Compound; Case; Theory; Remark; ¹⁷O quadrupole coupling C_Q (eQV_zz/h) [MHz]
amorphous InGaZnO4 of low density (4.75 g/cm³); "O atom (bonded to 1 In and 2 Ga; 2.90 Å from the defect) at an O vacancy (charge 0; the missing O was bonded to 1 In, 2 Ga and 1 Zn; nearest metals Ga at 1.6 Å, In at 2.1 Å, Ga at 2.2 Å, Zn at 2.5 Å and Ga at 2.9 Å)"; HSE06 on r2SCAN geometries; "such values missed their lab check; a learned potential made the glass"; 5.87